Calculated properties

r2SCAN gives CaMgF4 in No. 125 a density of 3.17 g/cm³.